{"compound": "reaction Ru(C2H5)Cp(CO)2* + O* → Ru(C2H4)Cp(CO)2* + OH* on Ru(0001) precovered with 5.0 O per nm²", "system": "cell cross-section 1.59 nm^2", "method": "RPBE//rev-vdW-DF2", "remark": "the clean surface's cell may differ in width", "energy of the transition state less that on the clean surface, both relative to the gas [eV]": 1.31}
{"compound": "reaction Mo((CH3)3CN)2(N(CH3)2)2* → Mo((CH3)3CN)2(N(CH3)2)* + N(CH3)2* on Mo(110) precovered with 3.4 N(CH3)2 per nm²", "system": "cell cross-section 1.75 nm^2", "method": "r2SCAN+rVV10//rev-vdW-DF2", "remark": "the same calculation in rev-vdW-DF2 missed its lab check on clean surfaces' barriers; it binds differently on the clean surface", "energy of the transition state less that on the clean surface, both relative to the gas [eV]": 4.13}